monoclinic SnGe [No. 12], -1.6% biaxial strain in the (001) plane by r²SCAN => DOS near E_F (about ±0.2 eV) 0.015 states/eV per atom, strain-induced change in total energy 5.468 meV atom⁻¹, mean in-plane normal stress in the tension-positive convention -1.819 GPa
hexagonal LaGa2 [No. 191] by HISS => DOS near E_F (about ±0.2 eV) 0.377 states/eV per atom, average electron speed at the Fermi level 6.463 10⁵ m/s
tetragonal VCrIr6 [No. 123] by GGA-PBEsol => DOS near E_F (about ±0.2 eV) 0.721 states/eV per atom, spin polarization around the Fermi energy 37.71 %, maximum spin magnetic moment on a single atom 1.531 μB, MAE per atom (> 0 for easy axis) -0.145 meV atom⁻¹, volumetric magnetocrystalline anisotropy K_mc (positive for easy axis, negative for easy plane) -1.705 MJ/m³, orbital moment m_orb of the most strongly magnetic element 0.024 μB
MnCo2Ga3 [P4/mmm] by HSE => DOS near E_F (about ±0.2 eV) 0.242 states/eV per atom, spin polarization around the Fermi energy -15.87 %, maximum spin magnetic moment on a single atom 4.244 μB
monoclinic Ga3AsSb2 [No. 8] by BEEF-vdW => DOS near E_F (about ±0.2 eV) 0.407 states/eV per atom
monoclinic Zr2CoGe2 [No. 12] by r²SCAN => DOS near E_F (about ±0.2 eV) 0.595 states/eV per atom
trigonal V2Fe [No. 164] by GGA-PBEsol => DOS near E_F (about ±0.2 eV) 1.032 states/eV per atom, average electron speed at the Fermi level 2.980 10⁵ m/s
cubic HgSnBi2 [No. 225], at 4.5 GPa by revTPSS (remark: doubtful) => DOS near E_F (about ±0.2 eV) 0.631 states/eV per atom, average electron speed at the Fermi level 8.641 10⁵ m/s
tetragonal Ca2Ir4InGe3 [No. 115], -2.4% uniaxial strain along [001] by r²SCAN => DOS near E_F (about ±0.2 eV) 0.411 states/eV per atom, strain-induced change in total energy 3.145 meV atom⁻¹, applied uniaxial stress (σ > 0 for tension) -2.554 GPa
orthorhombic Mg3GaSn4 [No. 47], +1% biaxial strain in the (001) plane by GGA-PBEsol => DOS near E_F (about ±0.2 eV) 0.444 states/eV per atom, strain-induced change in total energy 0.854 meV atom⁻¹, mean in-plane normal stress in the tension-positive convention 0.564 GPa
tetragonal Ru4IrCoSi2 [No. 115], on the lattice of Fe4IrCoSi2 by HSE => DOS near E_F (about ±0.2 eV) 0.373 states/eV per atom, spin polarization around the Fermi energy 7.03 %, maximum spin magnetic moment on a single atom 1.961 μB
trigonal Ba2Li6In [No. 164] by DFT-LDA (remark: doubtful: the k-mesh, or the interpolation on it, may be too coarse) => DOS near E_F (about ±0.2 eV) 0.645 states/eV per atom
Li7Pt2 [P-31m] by MS2 => DOS near E_F (about ±0.2 eV) 0.462 states/eV per atom
orthorhombic Zr2Te [No. 63], -3% biaxial strain in the (010) plane by r2SCAN+SOC => DOS near E_F (about ±0.2 eV) 0.565 states/eV per atom
L12 SnNi3 [No. 221] by GGA-PBEsol => DOS near E_F (about ±0.2 eV) 0.700 states/eV per atom, average electron speed at the Fermi level 1.506 10⁵ m/s, VRH shear modulus G 88.63 GPa, modulus of elasticity (Hill average) 230.0 GPa, C11 275.2 GPa, C12 146.5 GPa
tetragonal La2TiZnAs2O2 [No. 115], -0.75% uniaxial strain along [100] by r²SCAN => DOS near E_F (about ±0.2 eV) 0.487 states/eV per atom, strain-induced change in total energy 0.423 meV atom⁻¹, applied uniaxial stress (σ > 0 for tension) -0.995 GPa
trigonal TaNbVN3 [No. 156], +0.5% biaxial strain in the (0001) plane by GGA-PBEsol => DOS near E_F (about ±0.2 eV) 0.135 states/eV per atom, strain-induced change in total energy 1.079 meV atom⁻¹, mean in-plane normal stress in the tension-positive convention 3.848 GPa
Cu2GeS3 [Imm2], at 10 GPa by DFT-LDA => DOS near E_F (about ±0.2 eV) 0.052 states/eV per atom
Pb3GeO [Pm-3m] by HSE (remark: doubtful) => DOS near E_F (about ±0.2 eV) 0.177 states/eV per atom
hexagonal Ti2TaC [No. 194] by r²SCAN => DOS near E_F (about ±0.2 eV) 0.865 states/eV per atom
rhombohedral Sr2PtAl [No. 160] by GGA-PBEsol => DOS near E_F (about ±0.2 eV) 0.827 states/eV per atom, average electron speed at the Fermi level 4.082 10⁵ m/s
tetragonal MgSc2Co [No. 123] by DFT-LDA => DOS near E_F (about ±0.2 eV) 0.814 states/eV per atom, average electron speed at the Fermi level 2.928 10⁵ m/s, maximum spin magnetic moment on a single atom 0.000 μB
tetragonal YbLa2O4I [No. 123] by SCAN => DOS near E_F (about ±0.2 eV) 0.624 states/eV per atom
tetragonal Ba2Sr2Zn [No. 139], +1.5% uniaxial strain along [100] by OFR2 => DOS near E_F (about ±0.2 eV) 1.248 states/eV per atom
orthorhombic MnPt4Cu3 [No. 47] by DFT-LDA => DOS near E_F (about ±0.2 eV) 0.699 states/eV per atom, spin polarization around the Fermi energy 34.16 %, maximum spin magnetic moment on a single atom 3.420 μB
tetragonal MgIr2Ga2 [No. 127], at 3 GPa by HSE => DOS near E_F (about ±0.2 eV) 0.193 states/eV per atom
tetragonal HfCrAl6 [No. 123] by GGA-PBEsol => DOS near E_F (about ±0.2 eV) 0.409 states/eV per atom, spin polarization around the Fermi energy 7.30 %, maximum spin magnetic moment on a single atom 1.811 μB, MAE per atom (> 0 for easy axis) 0.039 meV atom⁻¹, volumetric magnetocrystalline anisotropy K_mc (positive for easy axis, negative for easy plane) 0.402 MJ/m³, orbital moment m_orb of the most strongly magnetic element -0.006 μB
CeLi2In [P4/mmm], +4.5% shear strain between [001] and [100] by GGA-PBEsol => DOS near E_F (about ±0.2 eV) 1.514 states/eV per atom, average electron speed at the Fermi level 2.062 10⁵ m/s, strain-induced change in total energy 4.186 meV atom⁻¹, shear stress σ_s 1.455 GPa
orthorhombic VCu5 [No. 65], on the lattice of VNi5 by N12 => DOS near E_F (about ±0.2 eV) 0.765 states/eV per atom, spin polarization around the Fermi energy 15.46 %, maximum spin magnetic moment on a single atom 1.374 μB
monoclinic ZrNbS4 [No. 10] by DFT-LDA => DOS near E_F (about ±0.2 eV) 0.426 states/eV per atom
cubic WRhCoCu [No. 216], on the lattice of NbRhCoCu by HSE => DOS near E_F (about ±0.2 eV) 0.482 states/eV per atom, spin polarization around the Fermi energy 74.71 %, maximum spin magnetic moment on a single atom 1.695 μB
tetragonal YCu2GeP [No. 107] by vdW-DF2 => DOS near E_F (about ±0.2 eV) 0.468 states/eV per atom